Calculated properties

We ran RPBE ΔSCF on r2SCAN+rVV10 geometries on a surface Ti atom (bonded to 5 N, and to O of the adsorbate; 0.1 Å above the adsorbate-free surface's top heavy atom) beside intact adsorbed SOCl2 on bare TiN(100) (coverage 0.86 per nm²) (remark: its lab check passed, but had no case like this; partly dissociated, with a bond stretched by over 18%; its calibration, in a metal, may not carry over; at best metastable, as a reacted form is lower) and found that its Ti 2p3/2 BE (vs. EF, one-point calibration to experiment) is 455.14 eV.
We ran PBEsol ΔSCF on r2SCAN+rVV10 geometries on a surface Ti atom (bonded to 5 O, and to O of the adsorbate; 1.6 Å below the adsorbate-free surface's top heavy atom; one of 3 alike) beside intact adsorbed Hf(OMe)4 on anatase TiO2(001) hydroxylated to 4.7 terminal OH groups/nm² (adsorbed at a surface density of 0.78 × 10¹⁴ per cm²) (remark: its lab check passed, but had no case like this; the real surface's full reconstruction is left out; its calibration, in a metal, may not carry over; less sure for a transition metal in a compound) and found that its BE(Ti 2p3/2) relative to E_vac of the surface prior to adsorption (single-line experimental calibration) is 462.92 eV.
When a surface Ti atom (bonded to 9 Ti, and to 2 Cl and W of the adsorbate; 0.3 Å above the adsorbate-free surface's top heavy atom; one of 2 alike) beside the adsorbed product of the step WCl5 → WCl4* + Cl* on bare Ti(0001) slab (adsorbed at a surface density of 0.84 × 10¹⁴ per cm²) is calculated with RPBE ΔSCF on r2SCAN+rVV10 geometries (remark: its lab check passed, but had no case like this; the product may have lower forms), the Ti 2p3/2 BE (vs. EF, one-point calibration to experiment) is 453.85 eV and the Ti 2p3/2 chemical shift referenced to the substrate's own Ti 2p3/2 line is 0.11 eV.
When a surface Ti atom (bonded to 8 Si, and to S of the adsorbate; level with the adsorbate-free surface's top heavy atom) beside intact adsorbed COS on clean C54-TiSi2(001) slab (adsorbed at a surface density of 0.64 × 10¹⁴ per cm²) is calculated with PBEsol ΔSCF on r2SCAN+rVV10 geometries (remark: its lab check passed, but had no case like this; the thin slab distorts; the surface is metastable, as it has a lower form; partly dissociated, with a bond stretched by over 18%; its calibration, in a metal, may not carry over), the Ti 2p3/2 BE (vs. EF, one-point calibration to experiment) is 453.82 eV.